Simulation summary

The (111) surface of L12 Pt3Zn (Pm-3m) (4.5 Å film) was studied in DFT (PBE) (remark: doubtful: it includes the strain energy of another functional's geometry), where its surface formation energy equals 1.41 J m⁻². Within DFT (PBE), the (11-20) facet of MnZnTe2 (R3m) (6.5 Å film) (remark: not the ground state; doubtful: it includes the strain energy of another functional's geometry) is found to have a surface formation energy of 0.36 J m⁻².